| crystal | symmetry | case | method | remark | result |
|---|---|---|---|---|---|
| cyclo[C(CH2CH3)(SiI3)CHCHCHCH]* → (EtCp)* + SiI3* on the Ni/Si-terminated NiSi(010) surface (axes b < a < c) | - | - | rev-vdW-DF2 | this method missed its lab check; the surface itself rearranges | activation energy (E_a) relative to the adsorbed reactant state 0.60 eV; saddle-point energy with respect to the gaseous reactant -1.58 eV |
| cuprite cuprous oxide | - | Cl_O defect, total magnetization (μB): 1 for q = 0, 0 for q = -1, metastable minimum for q = -1 | HSE06 + one-dimensional multiphonon theory | it has rearranged away from the named sites; one charge is never the lowest (negative U); such values missed their lab check badly, and real capture can be far faster | direct multiphonon-emission cross section for conduction-band electron capture at 300 K, q = 0 4.4e-16 cm²; direct multiphonon-emission cross section for conduction-band electron capture at 150 K, q = 0 1.8e-16 cm²; direct multiphonon-emission cross section for conduction-band electron capture at 450 K, q = 0 9e-16 cm²; electron trapping coefficient at 300 K via direct multiphonon emission, trap charge state 0 prior to capture 5.6e-09 cm³/s; thermal activation energy of σ_n near 300 K, electron capture at q = 0 0.04 eV |
| α-cristobalite SiO2(101) with 4.9 single silanols per nm² | - | reaction O-InEt2* + NH3 → O-InEt(NH2)* + C2H6 (co-reactant's ligand exchange; following O-H* + InEt3 → O-InEt2* + C2H6; the grafted In is bonded to one O and one OH of the surface), 1.63 nm² cell | rev-vdW-DF2//r2SCAN+rVV10 | not checked against measurements; includes a rearrangement of the surface | binding energy of the reactant to the surface (negative if bound) -0.73 eV |
| CO2(ads) on freestanding ML-WS2 | - | molecular adsorption, coverage 0.72 nm⁻² | r2SCAN+rVV10 | - | shortest non-bonded adsorbate C to surface S distance 3.42 Å; maximum adsorption-induced C–O bond length change 0.001 Å |
| amorphous GaZnO_x (Ga/Zn = 5/1) | - | Ga atom (bonded to 5 O; 2.84 Å from the defect) at interstitial H (charge -1; as a hydroxyl; nearest metals Ga at 2.5 Å, Ga at 2.8 Å, Ga at 2.8 Å, Ga at 2.8 Å and Zn at 3.2 Å) | r2SCAN | not checked against measurements; a learned potential made the glass; metals trap two of the electrons; without the cell's charged background, about 0.2 eV higher per unit of positive charge; with the core hole its sign may differ | initial-state ΔBE(Ga 1s) vs. the Ga mean in the defect-free film -0.37 eV; initial-state Ga 1s core-level binding energy shift relative to the same atom in the defect-free structure -0.38 eV |
| hydroxyl-terminated α-Al2O3(0001) at a bridging OH coverage of 15.3 nm⁻² | - | Si atom (in Cl2Si; bonded to 2 Cl, and to 3 O of the surface) of the adsorbed product of the step O-H* + O-SiCl3* → (O)2SiCl2* + HCl (earlier: SiCl4 binds at O-H and loses Cl as HCl), surface coverage 0.73 nm⁻² | HSE06 ΔSCF on r2SCAN+rVV10 geometries | its lab check passed, but had no case like this; the product may have lower forms | E_B(Si 2p3/2) (adsorbate-free surface E_vac = 0, calibrated to one experimental line) 107.02 eV |
| Re at the Cu(111)/TaN(0001) coincidence interface with Ta-terminated WC-type TaN | - | ground-state solute site, one solute per 0.66 nm² of interface, lattice-matched at 4:3 surface cells with a 30° twist, TaN strained by -0.6% and -0.6% | r2SCAN | an idealized interface, with no sites tried inside the TaN | closest Re-Cu separation at the solute atom 2.44 Å; closest Re-Ta separation at the solute atom 2.51 Å; atoms-in-molecules (AIM) charge of the Re solute atom -0.50 e; atomic volume of the Re solute (Voronoi) 13.2 Å³ |
| amorphous In-Zn oxide (In:Zn = 2:1) | - | O atom (bonded to 1 In and 3 Zn; 3.11 Å from the defect) at an O vacancy (charge +2; the missing O was bonded to 1 In and 3 Zn; nearest metals Zn at 1.9 Å, Zn at 2.3 Å, Zn at 2.4 Å, In at 2.5 Å and In at 3.3 Å) | r2SCAN | such values missed their lab check; a learned potential made the glass | ¹⁷O quadrupole coupling constant (C_Q) 2.74 MHz; asymmetry parameter η of the electric field gradient tensor 0.42 |
| reaction MoCp2* + O* → Mo(cyclo[CCHCHCHCH])(Cp)* + OH* on Mo(111) | - | - | harmonic transition-state theory on r2SCAN+rVV10//rev-vdW-DF2 | the same calculation in rev-vdW-DF2 missed its lab check on barriers; an adsorbate's ring lies on the surface, and has nearly left its metal | log10 of the reverse rate constant in s⁻¹ at 300 °C, per site at unit coverages 6.1 |
| wurtzite GaN | P63mc | Li on Ga's site next to S on N's site, net spin 2 μB at charge +1 and 1 μB at charge 0 | HISS | such values missed their lab check | vertical emission energy for radiative electron capture at charge state +1 2.48 eV; vertical photoionization energy for hole emission from charge state +1 1.58 eV |
| tetragonal strontium titanate | I4/mcm | Co_Ti defect, charge +1, spin 1, about C1 symmetry, nucleus: O with 1 Co at 1.85 Å, 1 Ti at 2.14 Å and 4 Sr at 2.69 to 2.76 Å, 1.85 Å from the atom with the most spin | r2SCAN on HSE06 geometries | a lower, rearranged state exists; some of the distortion may be the host's own | electric quadrupole interaction constant eQV_zz/h of O-17 -9.47 MHz; Voronoi spin population of the atom -0.040 electrons |
| amorphous GaZnO_x (Ga/Zn = 1/1) | - | H atom (neighbours Zn at 1.72 Å (which has 3 O), Zn at 1.83 Å (3 O), Ga at 2.08 Å (4 O); nearest O at 2.46 and 2.65 Å) at an O vacancy holding one H (charge +1; as H on metal; the missing O was bonded to 1 Ga and 3 Zn; nearest metals Zn at 1.9 Å, Zn at 1.9 Å, Ga at 2.0 Å, Zn at 2.4 Å and Zn at 3.7 Å) | r2SCAN | such values missed their lab check, which had only other elements; a learned potential made the glass | ²H NMR quadrupolar coupling parameter C_Q 0.051 MHz; asymmetry parameter η of the electric field gradient tensor 0.43 |
| gaseous InCl2(OH) | - | name: dichloro(hydroxo)indium | binary-encounter-Bethe (BEB) theory on G0W0 levels//ωB97X-D3(BJ) | this method missed its lab check | peak electron-impact total ionization cross section (TICS) 12.4 Å² |
| the gas-phase dissociation Co(NH2)(iPr-amd) → Co(iPr-amd) + NH2 | - | iPr-amd: N,N'-diisopropylacetamidinato | PBE0-D3(BJ)//ωB97X-D3(BJ) | not checked against measurements | ΔE_diss(0 K) 3.65 eV |
| c-boron nitride | - | Si_B defect, μ_tot(q = +1) = 0 μB, μ_tot(q = 0) = 1 μB | DD-r2SCAN | one charge is never the lowest (negative U) | configuration coordinate displacement ΔQ for the +1/0 transition 0.95 amu^½ Å; maximum ionic displacement between the +1 and 0 charge states 0.13 Å |
| Si dangling bond (backed by three O) with added CH3 near the interface of SiO2 on Si0.75Ge0.25(110) strained to Si | - | 4.3 Å into the a-SiO2 from interface 2 | r2SCAN | one site in one model; shallow levels aren't counted; a lower structure may be missing | charge state with the lowest formation energy at every Fermi level in the Si0.75Ge0.25 gap 0.00 e |